Simulation summary

Co1 Si2 (space group Fm-3m, No. 225), fluorite structure, uniaxial tension along [100], all other stress components relaxed by DFT-r2SCAN (remark: not checked against measurements; run without spin, though a magnetic state lies lower at the highest stress; in r2SCAN an instability sets in before the peak) => engineering tensile strain at the peak stress 57.5 %
C1 Si1 (space group F-43m, No. 216), tensile axis ∥ [110], all other σ_ij = 0 by RPBE (remark: not checked against measurements) => engineering tensile strain at the peak stress 30 %
Ga1 P1 (space group F-43m, No. 216), tensile axis ∥ [110], all other σ_ij = 0 by RPBE (remark: not checked against measurements) => engineering tensile strain at the peak stress 25 %
La2 O3 (space group P-3m1, No. 164), A-type structure, in tension along [10-10], other stresses relaxed by DFT-PBEsol (remark: not checked against measurements) => engineering tensile strain at the peak stress 23.8 %
Rh (space group Fm-3m, No. 225), tensile axis ∥ [100], all other σ_ij = 0 by DFT-PBEsol (remark: not checked against measurements; in r2SCAN an instability sets in before the peak) => engineering tensile strain at the peak stress 32.5 %
Al3 Ru2 (space group I4/mmm, No. 139), structure type Os₂Al₃, tensile axis ∥ [001], other σ_ij = 0 by RPBE (remark: not checked against measurements) => engineering tensile strain at the peak stress 17.5 %
BN (space group F-43m), in tension along [110], other stresses relaxed by DFT-PBEsol (remark: not checked against measurements; in r2SCAN an instability sets in before the peak) => engineering tensile strain at the peak stress 22.5 %
Ge (space group Fd-3m, No. 227), tensile axis ∥ [221], all other σ_ij = 0 by DFT-r2SCAN (remark: not checked against measurements) => engineering tensile strain at the peak stress 20 %
N1 Ta1 (space group P-6m2, No. 187), structure type WC, tensile axis ∥ [10-11], other σ_ij = 0 by DFT-r2SCAN (remark: not checked against measurements) => engineering tensile strain at the peak stress 11.7 %
N4 Si3 (space group P6₃/m, No. 176), β-Si₃N₄ prototype, stretched along [0001] with all other strains free to relax by DFT-PBEsol (remark: not checked against measurements) => engineering tensile strain at the peak stress 22.5 %
Ir (space group Fm-3m, No. 225), tensile axis ∥ [210], all other σ_ij = 0 by DFT-PBEsol (remark: not checked against measurements; in r2SCAN an instability sets in before the peak) => engineering tensile strain at the peak stress 10 %
In1 P1 (space group F-43m, No. 216), tensile axis ∥ [221], all other σ_ij = 0 by DFT-r2SCAN (remark: not checked against measurements) => engineering tensile strain at the peak stress 20 %